Simulation summary

When Hf2ZrNbO8 (space group R3m) is calculated with GGA-PBEsol, the heat of formation is -3.29 eV per atom. When rhombohedral Na₃AuI₄ (space group No. 166) is calculated with r2SCAN+D3(BJ)-ATM, the heat of formation is -1.22 eV per atom. We ran GGA-PBE on tetragonal Zr₃Nb₃C₂N₄ (space group No. 99) and found that its heat of formation is -1.25 eV per atom. When an ultrathin sheet of WMoS₄ is calculated with GGA-PBEsol, the heat of formation is -0.95 eV per atom. When rhombohedral In₃Al₂PSb₄ (space group No. 160) is calculated with GGA-PBE, the heat of formation is -0.15 eV per atom. We ran PET-OMat-S (machine-learned potential) on orthorhombic GeTaCSn (space group No. 25) (remark: doubtful: it relaxed to a cell whose proportions differ from the given one's by over 8%) and found that its heat of formation is 0.52 eV per atom. When AlB3As4 (space group Pmm2) is calculated with DFT-LDA (remark: doubtful: it includes the strain energy of another functional's geometry), the heat of formation is 0.45 eV per atom. When orthorhombic NbWS₄ (space group No. 65) is calculated with GGA-PBE, the heat of formation is -0.63 eV per atom.